Simulation summary

compound, space group, system, theory, remark, result
monoclinic WAs2 (tungsten diarsenide), #12, -, MS2, -, density of states within about 0.4 eV of the Fermi level 0.397 states/eV per atom
tetragonal Ga4CuAg, #123, "Mg-on-Ag substitution (Mg_Ag), 1 in 4", TM, -, density of states within about 0.4 eV of the Fermi level 0.311 states/eV per atom
A15 trimolybdenum silicide, #223, -, LDA, -, density of states within about 0.4 eV of the Fermi level 0.492 states/eV per atom
triclinic NbZr2HfTe8, #2, "neutral Te-on-Zr antisite defect (Te_Zr), 24-atom cell", r2SCAN, -, density of states within about 0.4 eV of the Fermi level 0.377 states/eV per atom
ZrFeNi3Pd, R3m, -, r2SCAN-L, -, density of states within about 0.4 eV of the Fermi level 0.884 states/eV per atom; spin polarisation near the Fermi level -51.19 %; largest spin moment on one atom 2.919 μB
RhCo2Ni3Al6, Amm2, "neutral Rh-on-Co antisite (site 1 of 2), 24-atom cell", HSE06, -, density of states within about 0.4 eV of the Fermi level 0.293 states/eV per atom
monoclinic MoCr7Ta4, #10, far pair, PBEsol, -, density of states within about 0.4 eV of the Fermi level 1.055 states/eV per atom; interaction energy of the pair (negative for attraction) -0.009 eV
tetragonal IrBaGe3, #107, "Si-on-Ge substitution (Si_Ge) (4-fold site), 1 in 15", PBEsol, -, density of states within about 0.4 eV of the Fermi level 0.389 states/eV per atom
Hf3Zr3ZnBi2, P31m, "neutral Bi-on-Zr antisite, 27-atom cell", HSE06, -, density of states within about 0.4 eV of the Fermi level 0.499 states/eV per atom
monoclinic TaCr3Cu2S8, #10, -, PBEsol, not the ground state, density of states within about 0.4 eV of the Fermi level 0.335 states/eV per atom; spin polarisation near the Fermi level 31.20 %; largest spin moment on one atom 2.598 μB
tetragonal Al3Fe4V, #123, -, r2SCAN, -, density of states within about 0.4 eV of the Fermi level 0.658 states/eV per atom; spin polarisation near the Fermi level -60.93 %; largest spin moment on one atom 1.002 μB
trigonal Al3NiPtCoZr3, #143, "neutral Al-site vacancy (V_Al), 27-atom cell", PBEsol, "doubtful: the average over energy may be far from the value at the Fermi level itself, and can even change the other way", density of states within about 0.4 eV of the Fermi level 0.574 states/eV per atom
rhombohedral NiCo4WSi9, #160, "neutral Ni interstitial (Ni_i), 45-atom cell", PBEsol, -, density of states within about 0.4 eV of the Fermi level 0.333 states/eV per atom
rhombohedral V3Nb2Ta2C7, #166, -, PBEsol, -, density of states within about 0.4 eV of the Fermi level 0.456 states/eV per atom
Mg14YSn, P-6m2, "neutral H interstitial, 32-atom cell", WC, -, density of states within about 0.4 eV of the Fermi level 0.490 states/eV per atom
tetragonal SnCu3, #139, -, PBEsol, -, density of states within about 0.4 eV of the Fermi level 0.273 states/eV per atom